1. HSbTe$_2$ (space group C2/m): LDA volume per atom 25.6 A^3/atom
2. SnAu2GeP4 (space group I-42m): LAK (remark: doubtful: it includes the strain energy of another functional's geometry) formation energy per atom 0.02 eV per atom
3. Bi2Te3 (space group Fdd2), +1% biaxial strain in the (100) plane: GFN1-xTB (tight binding) (remark: doubtful: it relaxed to a cell whose proportions differ from the given one's by over 8%) E$_{strained}$ − E$_{unstrained}$ 0.940 meV per atom, direction-averaged in-plane stress σ$_{ip}$ (positive for tension) 0.500 GPa
4. Mg$_2$CdZnS$_4$ (space group P3m1), under biaxial strain of +2.4% in the (0001) plane, other dimensions fixed: GW (G0W0 from r2SCAN) theoretical E$_{gap}$ 3.24 eV